{"compound": "Br6 Ga2 In1 Y1", "space_group": "R3", "method": "HSE06 hybrid DFT", "calculated direct gap E_g^dir [eV]": 3.65, "calculated band-gap energy (incl. SOC) [eV]": 3.56}
{"compound": "K2BaYF8", "space_group": "I-4m2", "method": "HSE06 hybrid DFT", "calculated direct gap E_g^dir [eV]": 0.32}
{"compound": "Ca1 F12 P2", "space_group": "P-4m2", "method": "HSE06 hybrid DFT", "calculated direct gap E_g^dir [eV]": 10.36, "calculated band-gap energy (incl. SOC) [eV]": 10.34}
{"compound": "ZnSnSi4O10", "space_group": "P4/ncc", "method": "HSE06 hybrid DFT", "calculated direct gap E_g^dir [eV]": 4.18, "calculated band-gap energy (incl. SOC) [eV]": 4.15, "calculated min. direct gap (incl. SOC) [eV]": 4.15}
{"compound": "Cs1 Li1 Np1 S3", "space_group": "Cmcm", "method": "HSE06 hybrid DFT", "calculated direct gap E_g^dir [eV]": 2.69}
{"compound": "Nd1 O12 Sb5", "space_group": "R-3m", "method": "r2SCAN meta-GGA", "remark": "4f levels left out", "calculated direct gap E_g^dir [eV]": 4.10, "calculated band-gap energy (incl. SOC) [eV]": 3.89, "calculated min. direct gap (incl. SOC) [eV]": 4.09}
{"compound": "Ag2 Al1 Ga1 S4", "space_group": "I-4", "method": "HSE06 hybrid DFT", "calculated direct gap E_g^dir [eV]": 2.71, "calculated band-gap energy (incl. SOC) [eV]": 2.69}
{"compound": "Ag1 In3 P2 Te2", "space_group": "P-4m2", "method": "HSE06 hybrid DFT", "calculated direct gap E_g^dir [eV]": 0.73, "calculated band-gap energy (incl. SOC) [eV]": 0.57, "calculated min. direct gap (incl. SOC) [eV]": 0.57}
{"compound": "Np4 O11 Sc4", "space_group": "Pm", "method": "HSE06 hybrid DFT", "calculated direct gap E_g^dir [eV]": 1.21}
{"compound": "Hg1 K2 Se1 Te1", "space_group": "P2_1/m", "method": "HSE06 hybrid DFT", "calculated direct gap E_g^dir [eV]": 1.67, "calculated band-gap energy (incl. SOC) [eV]": 1.47, "calculated min. direct gap (incl. SOC) [eV]": 1.57}
{"compound": "F4 H8 Mg1 N2", "space_group": "P2_1/c", "method": "HSE06 hybrid DFT", "calculated direct gap E_g^dir [eV]": 8.63, "calculated band-gap energy (incl. SOC) [eV]": 8.63}
{"compound": "At1 Ca1 H1", "space_group": "P4/nmm", "method": "HSE06 hybrid DFT", "calculated direct gap E_g^dir [eV]": 4.01, "calculated band-gap energy (incl. SOC) [eV]": 2.80, "calculated min. direct gap (incl. SOC) [eV]": 3.22}
{"compound": "As1 Ba1 K1", "space_group": "P6_3/mmc", "method": "HSE06 hybrid DFT", "calculated direct gap E_g^dir [eV]": 1.21, "calculated band-gap energy (incl. SOC) [eV]": 1.11}
{"compound": "K3FeSe3", "space_group": "P21/c", "method": "HSE06 hybrid DFT", "calculated direct gap E_g^dir [eV]": 2.45}
{"compound": "Ca1 O2 Sr1", "space_group": "R-3m", "method": "HSE06 hybrid DFT", "calculated direct gap E_g^dir [eV]": 5.19, "calculated band-gap energy (incl. SOC) [eV]": 4.93}
{"compound": "TlHgScF6", "space_group": "P312", "method": "r2SCAN meta-GGA", "calculated direct gap E_g^dir [eV]": 3.43, "calculated band-gap energy (incl. SOC) [eV]": 3.27}